Calculated properties

scission of CNH* into CN* and H* on the (011) face of PtSi terminated by Si (axes b < a < c) by r2SCAN+rVV10//rev-vdW-DF2 (remark: the same calculation in rev-vdW-DF2 missed its lab check; the saddle is mainly another motion than the bond's breaking) → energy barrier for the surface reaction from the adsorbed initial state 0.26 eV
Al2O3/Si(001), O atom (bonded to 4 Al at 1.82 to 2.29 Å; 5.4 Å into the amorphous Al2O3 from the interface) in a stack by PBEsol ΔSCF on HSE06 geometries (remark: atoms' shifts narrowly missed their lab check; one small model of the interface) → O 1s BE shift (reference: mean peak position inside the amorphous Al2O3 film) 0.47 eV, initial-state O 1s CLS (vs. a-Al2O3 interior average) 0.55 eV, final-state (relaxation) component of the O 1s chemical shift referenced to the mean peak position inside the amorphous Al2O3 -0.08 eV
polar orthorhombic (Pca21) Hf0.5Zr0.5O2 with La on 6.25% of the cation sites, Ti on 3.12% of the cation sites and compensating vacancies on 1.56% of the O sites, stress-free, one quasi-random Zr15Hf14La2TiO63 cell, uniform polarization reversal with the polar and spacer layers swapping roles by r2SCAN+rVV10 (remark: this method missed its lab check; real films switch at far lower fields) → E_c (intrinsic, max. path slope, forward) 9.8 MV/cm, intrinsic coercive field from the maximum slope of the switching path, backward 9.3 MV/cm
diamond cubic silicon (space group Fd-3m), Al–Cr defect pair (Al_Si–Cr_i), charge 0, spin 5/2, about C3v symmetry, nucleus: Si with 4 Si at 2.36 Å, 4.53 Å from the atom with the most spin, mean of 3 alike by PBEsol on HSE06 geometries (remark: the isotropic part lacks core polarization) → Fermi-contact hyperfine coupling a for silicon-29 -4.09 MHz, axial component b of the ²⁹Si hyperfine tensor (A∥ = a + 2b) -0.13 MHz
initially clean NiAl(110) after adsorption of 4.3 Cl atoms per nm², removal of one surface atom as AlCl3(g), periodic surface cell, 0.92 nm² in area by r2SCAN+rVV10 (remark: not checked against measurements; an upper bound) → E_removal (easiest site found, any ligands from the surface) 2.56 eV
the aqueous oxidation of the Si-Si bond of Si(SiH3)(OH)2-SiH3 (a cluster model of silicon) by H2O2 with HF, 3 further explicit waters, etchant at 1 mol/L, its parts already together, multistep oxidation by ωB97M-V/SMD//B3LYP-D4 (remark: this method missed its lab check) → ΔG(separated reactants → reactant complex) at 25 °C 16.0 kJ mol⁻¹, Gibbs free energy difference ΔG at 25 °C of transition state 1 (Si-O formation accompanied by H transfer) with respect to the sum of the isolated reactants 73.6 kJ mol⁻¹, ΔG(separated reactants → intermediate adduct) at 25 °C 68.0 kJ mol⁻¹, Gibbs free energy of TS2 (Si–O bond formation, Si–Si and O–O bond cleavage, 2 H transfers) relative to the separated reactants at 25 °C 89.4 kJ mol⁻¹, ΔG(separated reactants → product complex) at 25 °C -537.9 kJ mol⁻¹
gaseous CHFBrI⁺, doublet, rearranged, cation of: bromofluoroiodomethane by ωB97X-D3(BJ) → Hirshfeld atomic charge of C 0.08 e, Hirshfeld atomic charge of H 0.11 e, Hirshfeld atomic charge of F -0.01 e, Hirshfeld atomic charge of Br 0.28 e, Hirshfeld atomic charge of I 0.53 e, spin population (Hirshfeld) of the carbon atom 0.02
gas-phase dissociative electron attachment e⁻ + GaH3(NHMe2) → GaH2(NHMe2)⁻ (as loosely held pieces) + H by r2SCAN-D4//ωB97X-D3(BJ) (remark: not checked against measurements) → 0 K thermochemical threshold energy 2.96 eV
α-cristobalite SiO2(101) with 4.9 single silanols per nm², etch step (*O)3SiF + H2O(g) + H2O(g) → (*O)2SiF(OH) + *OH + H2O(g) (H2O breaking the Si-O back bond, with a second H2O as the proton's relay), 1.63 nm² cell by transition-state theory on HSE06-D3(BJ)//r2SCAN+rVV10 with a CCSD(T) cluster correction (remark: r2SCAN+rVV10 missed its lab check on barriers; the products lie above the transition state) → log10 of the rate constant in s⁻¹ for reaction from the adsorbed state at 25 °C -14.9, log10 of the rate constant in s⁻¹ for reaction from the adsorbed state at 250 °C -3.9, log10 of the rate constant in s⁻¹ for reaction from the adsorbed state at 600 °C 1.9
a-InGaZnO4 model prepared by cooling at 270 K/ps, O atom (bonded to 2 In and 1 Ga; 3.46 Å from the defect) at interstitial H (charge +1; as a hydroxyl; nearest metals Zn at 2.5 Å, Zn at 2.5 Å, In at 2.7 Å, Ga at 3.0 Å and Ga at 3.0 Å) by LAK on r2SCAN geometries (remark: such values missed their lab check; a learned potential made the glass) → ¹⁷O quadrupolar coupling constant C_Q 5.15 MHz
CH3CHCH2 adsorbed on the Ni(111) surface by optB88-vdW//rev-vdW-DF2 (remark: the same calculation in rev-vdW-DF2 missed its lab check) → chemisorption or physisorption energy (negative if bound) -1.04 eV, reaction energy of formation from gaseous CH4 and gaseous H2 1.76 eV
the gas-phase ligand exchange NbI5 + Al(CH3)3 → Nb(CH3)I4 + Al(CH3)2I by PW6B95-D3(BJ) on a saddle from the learned potential OrbMol-v2 (remark: not checked against measurements; DFT didn't confirm this saddle) → TS electronic energy relative to the isolated reactants (singlet surface, step 1 of 2) -52.8 kJ mol⁻¹